Calculated properties

At the r²SCAN+rVV10 level, Mo(CO)6 adsorbed on a full inhibitor layer of acetic acid (bound by AcOH + OH* → C2H3O2* + H2O; 3.4 per nm²), less one molecule per cell, on a-SiO₂ slab with 4.1 surface OH per nm² (A = 1.45 nm² per cell) (remark: one patch of a glass that a learned potential made; the slab has a lower form) shows a shortest distance from the molecule's O to an inhibitor's C of 2.82 Å, a h(Mo) of the precursor above the uppermost heavy atom of the unperturbed layer of 0.4 Å and a net molecular charge in the adsorbed state (Bader partitioning) of -0.01 e.

According to rev-vdW-DF2, CNC(CH₃)(O)NC* → CNC(CH₃)NC* + O* on Rh(111) has a C-O bond length in the transition state (breaking bond) of 1.64 Å, a ν_imag of the transition state (magnitude, slab frozen) of 276 cm-1, a Q_ads^TS (Bader, net) of -1.07 e and a ZPE(TS) − ZPE(reactant state) of -0.02 eV.

At the ωB97X-D3(BJ) level, the transition state of the gas-phase insertion MoO2I2 + SiCl2 → MoO2(SiCl2I)I (singlet path, step 2 of 2) shows an imaginary-mode wavenumber (magnitude) of 84 cm-1 and a net charge of the first reactant fragment from Hirshfeld population analysis of 0.00 e.

According to DFT (PBEsol), perovskite (SrHfO₃)_8 containing 1 substitutional Si at Hf positions (space group R3̄, zero stress, pseudocubic axes with a ≤ b ≤ c) (remark: the same calculation in r2SCAN+rVV10 missed its lab check) has an a-axis soft-mode frequency of 71 cm-1, a soft phonon frequency for polarization along b of 71 cm-1, a frequency of the soft mode polarized along c of 71 cm-1, a ratio of the soft-mode dielectric strength to the ionic permittivity along a of 0.17, a relative weight of the soft mode in the phonon part of the permittivity (E ∥ b) of 0.17 and a soft-mode fraction of the ionic dielectric constant along c of 0.17.

According to DFT-LDA, t-phase ZrO₂ (space group P42/nmc) with 6.25 cation% Ce (polar-phase (001) in-plane lattice, ε∥ = 0%, this phase in its lowest-energy epitaxial orientation, single quasirandom Zr₃₀Ce₂O₆₄ supercell) (remark: not checked against measurements) has a one third of the trace of the optical dielectric tensor of 5.71.

According to DFT (PBEsol), randomly placed interstitial O atoms in Pd2Si [P-62m] (5.8 per 100 lattice sites) (remark: many defects may have changed form on relaxing; a cell changed shape, which a film might not allow) has a shortest O–O distance of 2.88 Å, a shortest O–Si distance of 1.66 Å, a shortest O–Pd distance of 2.15 Å, a shortest Si–Si distance of 2.75 Å, a shortest Si–Pd distance of 2.25 Å and a shortest Pd–Pd distance of 2.61 Å.

At the RPBE level, a single Mo adatom on Co(0001) with Sn in a quarter of its top layer (remark: the added element's arrangement is assumed) shows a shortest interatomic distance to Co at the top of the lowest hopping barrier of 2.12 Å, a Δz from the clean surface's topmost atom, at the saddle point of the hop with the lowest activation energy of 0.91 Å, a Bader partial charge at the lowest-barrier hop's transition state of 0.29 e and a size of the adatom's Hirshfeld spin moment at the activated state of the easiest hop of 1.23 Bohr magnetons.

According to HSE06 hybrid DFT, wurtzite-structure GaN containing 4.17 at.% magnesium and 4.17 at.% hafnium relative to total cations (unstressed, disorder represented by a single Ga₄₄Mg₂Hf₂N₄₈ quasirandom cell) (remark: this method missed its lab check) has a computed bandgap energy (counting any defect levels) of 3.22 eV.

According to ωB97M-V/SMD//B3LYP-D4 with no outer waters, aqueous [NiBr(H2O)5]⁺ (octahedral, triplet) has an E_HOMO of -9.359 eV, a LUMO energy level (E_LUMO, potentially a diffuse state) of 0.457 eV, a continuum solvation free energy ΔG_solv of -349.6 kJ/mol and a dipole moment about the center of mass of 12.48 D.

According to r2SCAN meta-GGA, a ruthenium atom occupying a zirconium lattice site in monoclinic zirconium dioxide [P2₁/c] (M_tot = 2 μ_B at q = 0, M_tot = 1 μ_B at q = -1) (remark: such values missed their lab check) has an emission FWHM at 0 K for electron capture in charge state 0 of 0.51 eV.

At the rev-vdW-DF2 level, AlHF adsorbed on Al-terminated γ-TiAl(110) shows a minimum adsorbate–surface Al–Ti distance of 2.66 Å, a shortest Al-Al bond length at the adsorbate/surface interface of 2.76 Å, a minimum adsorbate–surface F–Al distance of 1.87 Å, an Al–F bond length in the adsorbate of 1.88 Å and an Al–H bond length in the adsorbate of 1.59 Å.

At the LAK + Boltzmann transport with a constant mean free path level, LuPd2Si [Pnma] (r2SCAN structure, axes c < b < a) (remark: the same calculation in r2SCAN missed its lab check; so anisotropic that a polycrystal's value can lie far from the mean) shows a 1/(e·abs(mean RH)) at 295 K of 1.68 ×10²² cm⁻³ and a 295 K Hall mobility per nm of MFP of 1.31 cm²/(V s).

At the r²SCAN+rVV10 level, one Al atom on free-standing monolayer 1H-WS2 with one S vacancy in the upper face (where it lands from above) shows a net atomic charge of Al from Bader analysis of 0.95 e, a Hirshfeld moment on Al of 0.91 Bohr magnetons, a total spin moment of the cell of 3 Bohr magnetons and a nearest-neighbour Al–W distance of 2.73 Å.

According to RPBE on r²SCAN geometries, tin in place of an tantalum atom in amorphous Ta₄N₅ (averaged over the different sites) (remark: not checked against measurements; a learned potential made the glass; sites were chosen for an easy hop of the host's atom) has a jump barrier into an adjacent tantalum vacancy of 0.92 eV.

At the r2SCAN meta-GGA level, a ruthenium atom occupying a scandium lattice site in ordered Sc₀.₁₂₅Al₀.₈₇₅N [Cm] (alloy with ordered site occupancies) shows a Bader charge of the Ru atom in charge state +3 of 1.63 e, a Bader charge of the Ru atom in charge state +2 of 1.46 e, a Bader charge of the Ru atom in charge state +1 of 1.25 e, a Bader charge of the Ru atom in charge state 0 of 1.01 e and a Bader charge of the Ru atom in charge state -2 of 0.31 e.

At the r²SCAN+rVV10 level, the reaction Hf(NMe2)4 → Hf(NMe2)3* + NMe2* (Hf(NMe2)4 = tetrakis(dimethylamido)hafnium) at a full inhibitor layer of diethyl sulfide (bound by Et2S → C2H5S* + C2H5*; 2.7 per nm²) on bare W(110) (1.48 nm² cell) (remark: not checked against measurements; the inhibitors move aside, over an unknown barrier) shows a transition-state level, with the zero of energy at the separated reactants of 1.73 eV, a barrier height measured from the adsorbed state of 2.50 eV, an ETS(inhibited) − ETS(uninhibited), each at its best site of 5.31 eV and an adsorbed-product state energy with respect to the isolated reactants of 1.13 eV.

According to r²SCAN with semicore states, an O atom (bonded to 3 In and 1 Ga at 1.92 to 2.37 Å) in amorphous In-Ga-Zn oxide (In:Ga:Zn = 2:2:1) (defect-free, quenched sample 4) (remark: such values missed their lab check; a learned potential made the glass) has a ¹⁷O quadrupole coupling C_Q (eQV_zz/h) of 2.75 MHz.

According to PBEsol (partly with r²SCAN force constants) + T-matrix and Boltzmann transport, an aluminum atom occupying a magnesium lattice site in magnesium oxide (MgO) (q = +1, n_def = 1 × 10²⁰ cm⁻³, no scattering by free carriers) (remark: the same calculation in r2SCAN missed its lab check on dopants that give free carriers) has an average phonon-defect scattering rate at 2 THz due to the mass difference only of 0.0012 ns⁻¹, an average phonon-defect scattering rate at 3 THz due to the mass difference only of 0.0069 ns⁻¹, an average phonon-defect scattering rate at 4 THz due to the mass difference only of 0.025 ns⁻¹, an average phonon-defect scattering rate at 6 THz due to the mass difference only of 0.21 ns⁻¹, an average phonon-defect scattering rate at 8 THz due to the mass difference only of 2.5 ns⁻¹ and an average phonon-defect scattering rate at 12 THz due to the mass difference only of 1.3 ns⁻¹.

At the r²SCAN-D4//ωB97X-D3(BJ) level, the gas-phase dissociative electron attachment e⁻ + MoCl5(NMe3) → MoCl5⁻ + NMe3 (remark: not checked against measurements) shows a thermodynamic threshold (T = 0 K) of -3.05 eV.

According to DFT-LDA, wurtzite AlN doped with 8.33% In on the cation sites ((0001) film, εxx = εyy = +2%, single SQS cell (Al₄₄In₄N₄₈), single ferroelectric domain) (remark: the same calculation in r2SCAN+rVV10 missed its lab check) has a piezoelectric modulus d33,f of a laterally clamped film along the surface normal of 6.39 pm/V.

At the r2SCAN meta-GGA level, an O atom (bonded to 2 In and 1 Ga; 3.40 Å from the defect) at interstitial H (charge -1; as a hydroxyl; nearest metals Zn at 2.6 Å, Ga at 2.6 Å, Ga at 2.7 Å, In at 3.3 Å and In at 3.3 Å) in amorphous multicomponent oxide with In, Ga and Zn cations in a mole ratio of 1:3:2 (remark: not checked against measurements; a learned potential made the glass; metals trap two of the electrons, and in HSE06 such forms are almost never as stable as charge +1; without the cell's charged background, about 0.2 eV higher per unit of positive charge; with the core hole its sign may differ) shows an O 1s XPS binding energy shift (initial-state approximation) referenced to the mean of all O sites in the defect-free film of -0.04 eV and an initial-state O 1s core-level binding energy shift relative to the same atom in the defect-free structure of -0.02 eV.

According to HSE06 on r²SCAN geometries, an O atom (bonded to 2 In and 1 Ga; 2.27 Å from the defect) at an O vacancy (charge 0; the missing O was bonded to 3 In and 1 Ga; nearest metals Ga at 1.5 Å, In at 1.8 Å, In at 2.4 Å, In at 3.3 Å and Ga at 3.3 Å) in amorphous In-Ga oxide (In:Ga = 3:1) (remark: such values missed their lab check; a learned potential made the glass) has a ¹⁷O quadrupole coupling C_Q (eQV_zz/h) of 6.01 MHz.

According to LC-ωPBE-D3(BJ)/SMD//B3LYP-D4, the aqueous cleavage of the Ge-H bond of Ge(GeH3)2F-H (a cluster model of germanium) by HF2⁻ (3 further explicit waters, etchant at 1 mol/L, associative path) (remark: this method missed its lab check; no saddle was found, so a constrained structure stands in for it) has a Gibbs free energy of the first transition state (Ge-F bond formation) relative to the separated reactants at 25 °C of 33.2 kJ/mol.

According to r²SCAN ΔSCF on HSE06 geometries, a Hf atom (bonded to 6 O at 2.03 to 2.13 Å; 4.1 Å into the amorphous HfO2 from the interface) in a stack of HfO2 on GaAs(110) (remark: atoms' shifts narrowly missed their lab check; one small model of the interface; the frozen core made Hf's shifts 21% too large in test molecules) has a Hf 4f chemical shift from the average binding energy in the bulk-like region of the amorphous HfO₂ of -0.29 eV.